Simulation summary

At the SevenNet-0 (machine-learned potential) level, LaPd2 in Fd-3m (remark: without LO-TO splitting) shows a maximum zone-center phonon frequency (no LO-TO splitting) of 223 cm-1.